At the r²SCAN level, ordered ScMg₀.₅Hg₀.₅(111) in No. 225 (remark: perhaps lowered by a distortion) shows a γ_surf of 1.27 J m-2.
At the r2SCAN+rVV10 level, SrCaTiNbO₆(311) in No. 216 shows a γ_surf of 1.59 J m-2.
At the r²SCAN level, FeSi-type PdAl(210) shows a γ_surf of 1.83 J m-2.
At the r2SCAN+rVV10 level, the (30-31) surface of CsMgCl3 in P63/mmc shows a γ_surf of 0.29 J m-2.
At the r²SCAN level, La₃Zn₂Ga₉(101) in No. 71 shows a γ_surf of 0.80 J m-2.
According to r²SCAN, TlSc₁₁Al₁₂N₂₄(010) in No. 6 has a γ_surf of 1.71 J m-2.
At the r²SCAN level, Pt₄Cu₃Si(116) in No. 139 shows a γ_surf of 1.67 J m-2.
According to r2SCAN+rVV10, ZnSnSb₂(116) in No. 122 has a γ_surf of 0.67 J m-2.
At the PBEsol level, the (010) surface of Hf3SnC in Cmcm shows a γ_surf of 1.87 J m-2.
According to r²SCAN, Y₁₁Pd₄Cd₉(120) in No. 65 has a γ_surf of 1.15 J m-2.
According to r2SCAN+rVV10, the (110) surface of Ge4Te3S in P2/c has a γ_surf of 0.34 J m-2.
According to r²SCAN, Nb₂RuB₂(101) in No. 128 has a γ_surf of 2.72 J m-2.
At the r2SCAN+rVV10 level, CeB₄(211) in No. 127 shows a γ_surf of 2.38 J m-2.
At the r²SCAN level, Th₂Al(310) in No. 140 shows a γ_surf of 1.36 J m-2.
At the r²SCAN level, W₂Ni₃Si(112̄3) in No. 194 shows a γ_surf of 3.21 J m-2.
According to r²SCAN, Y₇InV₈O₃₂(001) in No. 82 has a γ_surf of 0.80 J m-2.
At the r2SCAN+rVV10 level, the (111) surface of PdAu7 in Fm-3m shows a γ_surf of 1.32 J m-2.
According to r²SCAN, the (111) surface of Sr2GdTaO6 in P21/c has a γ_surf of 1.17 J m-2.
At the r²SCAN level, the (103) surface of ScHf4N5 in Immm shows a γ_surf of 2.06 J m-2.
At the r²SCAN level, La₇Cu₁₆ScO₃₂(100) in No. 5 shows a γ_surf of 1.19 J m-2.
At the r²SCAN level, Na₃Sr₂SbO₆(131) in No. 12 shows a γ_surf of 0.63 J m-2.
At the r²SCAN level, Li₁₂Cd₆In(53̄2̄2) in No. 148 shows a γ_surf of 0.64 J m-2.
At the r²SCAN level, PrAl₂Si₂(101̄1) in No. 164 shows a γ_surf of 0.81 J m-2.
According to r²SCAN, the (21-30) surface of Fe6Al2B in P-62m has a γ_surf of 2.24 J m-2.